DFT results

Compound; Symmetry; System; Method; Cubic forces at classical thermal displacements percent of harmonic; Four phonon percent of heat carrying phonons scattering; Tunnelling percent of conductivity
KDyS2; R-3m; at 600 K; r2SCAN+rVV10; 28; 13; 4